Calculations on Sn5PbO8 (No. 2) with r2SCAN meta-GGA yield a hole mass (harmonic mean over directions) of 0.885 m_e.